First-principles data

Within DFT (r2SCAN), Ag3La2 in I4/mmm is found to have an atomic volume of 25.5 Å3/atom.
Ce2Si7 in Cmmm was studied in DFT (r2SCAN), where its Si–Si nearest-neighbor distance equals 2.50 Å and its first-neighbor distance r(Ce–Si) equals 3.01 Å.